| Formula | Theory | Remark | Theoretical Tauc gap [eV] | Refractive index at 633 nm |
|---|---|---|---|---|
| amorphous silicon zirconium oxynitride (Si0.94Zr0.06O0.138N1.241) | r2SCAN with HSE06's shift | a learned potential made the glass | 3.77 | 2.076 |